Simulation summary

At the GGA-PBEsol level, YAlSe3 in P63/mmc (remark: doubtful: the gap is so narrow that the bands may be crossed or inverted) shows a calculated band gap of 0.10 eV.

According to GGA-PBEsol, TiGeSi in Fdd2, #43 (+1.5% uniaxial strain along [010]) has a calculated band gap of 0.00 eV.

According to HSEsol, scandium tantalum oxide (ScTaO4) in C2/c, #15 has a calculated band gap of 5.28 eV.

According to GW (G0W0 from PBE), HfSnS2Se2 in P3m1, #156 has a calculated band gap of 1.24 eV.

According to r2SCANh, lithium tantalum vanadium oxide (Li2TaVO6) in R-3, #148 (on the lattice of Li2TaAsO6) has a calculated band gap of 2.40 eV.

At the GGA-PBEsol level, a sheet of Re2VS4Se2 shows a calculated band gap of 0.00 eV.

At the GGA-PBEsol level, titanium vanadium oxide (TiV3O8) in Cm, #8 (-2.4% biaxial strain in the (001) plane) shows a calculated band gap of 0.00 eV.

According to LDA, vanadium tantalum niobium oxide (V2TaNbO8) in Pm, #6 (spins ferromagnetic) has a calculated band gap of 0.00 eV.